First-principles data

We ran LDA (VWN) on trigonal Se [P3_221] (+0.8% biaxial strain in the (0001) plane) and found that its calculated energy gap is 0.44 eV. In experiments on unstrained Se (grey (trigonal), P3121), the band gap is 1.8 eV.